Bi3AuO6 (space group Cmc21) by r²SCAN => electrons per atom (filled shells, O 2p) 5.0, band centre from the valence band top (filled shells, O 2p) -2.90 eV
intermetallic SmZn2Al2 (space group I4/mmm) by r²SCAN => electrons per atom (filled shells, Sm 5d) 2.6, band centre from the Fermi level (filled shells, Sm 5d) -2.06 eV, electrons per atom (filled shells, Zn 3d) 9.9, band centre from the Fermi level (filled shells, Zn 3d) -7.69 eV, electrons per atom (filled shells, Al 3p) 2.7, band centre from the Fermi level (filled shells, Al 3p) -3.25 eV